Calculated properties

compound & symmetry & system & theory & remark & result \\
\hline
Hf$_{5}$Si$_{3}$ & No. 193 & - & MS1 & - & electronic DOS in a window of about ±0.4 eV centered on the Fermi energy 0.458 states/eV per atom \\
CaPd6In6 & Immm & - & DFT-HSE06 & - & electronic DOS in a window of about ±0.4 eV centered on the Fermi energy 0.429 states/eV per atom \\
Bi$_{4}$Au$_{3}$AgSr$_{4}$ & No. 215 & - & DFT-r2SCAN & - & Hill shear modulus 17.92 GPa; isotropic Young's modulus in the Voigt–Reuss–Hill (VRH) scheme 47.77 GPa; ΔE$_{mix}$ vs. F$\bar{4}$3m SrAuBi and F$\bar{4}$3m SrAgBi 2.271 meV atom⁻¹; Poisson's ratio (Voigt–Reuss–Hill average) 0.333; polycrystalline longitudinal sound velocity 2.885 km s⁻¹; polycrystalline transverse sound velocity 1.445 km s⁻¹ \\
MnRb$_{2}$Br$_{4}$ & No. 139 & Sr substituting for Rb, 1 in 8 & DFT-r2SCAN & - & a-axis lattice constant 5.271 Å; unit-cell parameter c 17.11 Å; mean distance between the dopant and its 9 nearest neighbours 3.359 Å; per-atom volume change ΔV/V$_{0}$ -1.563 % \\
Al$_{4}$GaPAs$_{4}$ & No. 44 & (0 1 0) surface plane, 10.0 Å film & TASK & - & electron affinity χ 4.00 eV \\
YInO3 & P63cm & Ca substituting for Y (site 2 of 2), 1 in 6 & DFT (LDA) & - & M$_{tot}$ per cell 0.979 μ_B; max. atomic spin moment m$_{s}$ 0.107 μ_B \\
Sn$_{3}$AlCa$_{4}$ & No. 140 & (1 0 1) surface plane, 8.0 Å film & DFT-HSE06 & - & electronic DOS in a window of about ±0.2 eV centered on the Fermi energy 0.305 states/eV per atom \\
AlAu$_{2}$Sr$_{2}$ & No. 43 & - & r2SCAN+D4+SOC & doubtful: it includes the strain energy of another functional's geometry & E$_{f}$ -0.68 eV per atom \\
Sn$_{4}$AuSb$_{2}$ & No. 12 & - & vdW-DF & doubtful: it includes the strain energy of another functional's geometry & E$_{f}$ 0.14 eV per atom \\
BiSc$_{8}$Sb$_{5}$ & No. 82 & Sn substituting for Sb (site 1 of 2), 1 in 10 & AM05 & doubtful: it includes the strain energy of another functional's geometry & substitution energy E$_{sub}$ 0.60 eV \\
AlNiPdHf & No. 187 & neutral Ni on the Hf site (14-fold site), 32-atom cell & v2-sregTM & - & electronic DOS in a window of about ±0.4 eV centered on the Fermi energy 0.581 states/eV per atom \\
HfSiC2 & Pmc21 & (010) surface, 12.4 Å film & DFT-r2SCAN & - & ionization potential 3.64 eV \\
PaP2 & P4/nmm & neutral Pa vacancy, 24-atom cell, P-rich & TPSS & doubtful: it includes the strain energy of another functional's geometry & defect formation energy 2.12 eV \\
Mn$_{2}$WTa$_{3}$ & - & (101) film, about 12 Å thick ({310} on the underlying cubic axes), with Co for the outermost Mn & DFT-PBEsol & - & electronic DOS in a window of about ±0.2 eV centered on the Fermi energy 0.852 states/eV per atom \\
ordered GeSe$_{0.5}$Te$_{0.5}$ & No. 26 & - & DFT-HSE06 & - & theoretical energy gap 1.03 eV \\
CuAgLaGe$_{2}$ & No. 119 & neutral interstitial La, 25-atom cell, from the pure elements & PET-MAD-S 1.6 (machine-learned potential) & - & defect formation energy 3.60 eV \\